[DFT-r2SCAN] Fe3Co5 (P4mm), Ni substitutional on Co (Ni_Co) (site 1 of 5), 1/20 substitution: density of states within about 0.4 eV of the Fermi level = 0.673 states/eV per atom, spin polarisation near the Fermi level = -60.44 %, net spin moment of the cell = 70.76 μB, largest spin moment on one atom = 3.031 μB
[DFT-PBEsol] Ti2VAu (P4/mmm), Cd substitutional on Au (Cd_Au), 1/8 substitution: density of states within about 0.4 eV of the Fermi level = 1.169 states/eV per atom
[DFT-PBEsol] CoCuAl2 (Fm-3m), Ni substituting for Cu, 1 in 8: density of states within about 0.4 eV of the Fermi level = 0.523 states/eV per atom
[DFT-PBEsol] BaScB2O6 (R-3), neutral Ba vacancy, 40-atom cell: density of states within about 0.4 eV of the Fermi level = 0.535 states/eV per atom